* CuIn6Bi (P4/mmm, #123): DFT-r2SCAN V/N 25.0 Å³/atom
* HfNb3Ag4Ge8 (I4mm, #107): DFT-r2SCAN V/N 17.0 Å³/atom
* Nb3Cr (Fm-3m): DFT-r2SCAN V/N 16.3 Å³/atom
* Ba4AuAg2 (C2/m): DFT-PBEsol V/N 39.0 Å³/atom